First-principles data

Formula, Symmetry, Case, Theory, Atomic shift from the bulk-truncated position perpendicular to the vicinal plane (positive toward the vacuum) [Å], Mean bond strain with respect to the bulk crystal [%], Mean energy of the filled d states (EF set to zero) [eV]
ruthenium monoaluminide, "Pm-3m, cubic", "ledge along [011] on the (100) surface terminated by the Al layer, unreconstructed, one layer high, from the vicinal (6 -1 1) surface with terraces 12.6 Å wide, third lowest-energy edge termination in PBEsol at midway chemical potentials, whose least coordinated atom is Al with 7 neighbours, with 1 fewer Al atom per period than the crystal and its terraces would have, for the Ru atom with 12 neighbours within 3.09 Å", DFT (PBEsol), 0.07, -0.6, -2.24